First-principles data

At the HISS level, interstitial Cl in amorphous InGaZnO4 of low density (4.75 g/cm³) (at a site where it rests at charge -1 as a chloride ion, with Cl bonded to Zn at 2.39 Å, In at 2.54 Å, Fermi level at the conduction band minimum, against ½Cl2) (remark: a learned potential made the glass; not checked against measurements; one site in one model; includes a lasting rearrangement of the glass) shows a formation energy (charge -1) of -2.96 eV.